Q: What does ωB97M-V/SMD//B3LYP-D4 give for TS2 for the aqueous H3PO4 cleavage of the Ti-N bond in the TiF3-NH2 cluster modelling an oxidized Ti nitride surface (3 further explicit waters, etchant at 1 mol/L, a path on which the metal first binds the new group; at this point: H transfer)?
A: The WBI of the Ti–N bond to the leaving group is 0.39, the q_IAO(central Ti) is 1.59 e and the leaving N atom charge (IAO) is -0.79 e.

Task: estimate the ωB97M-V/SMD//B3LYP-D4 result for the first transition state in the aqueous cleavage of the Ti-N bond of Ti(OH)3-NHTi(OH)3 (a cluster model of the oxidised surface of a nitride of Ti) by H2PO4⁻ (3 further explicit waters, etchant at 1 mol/L, a path on which the metal first binds the new group; at this point: Ti-O forms).
Answer: WBI of the Ti–N bond to the leaving group 0.51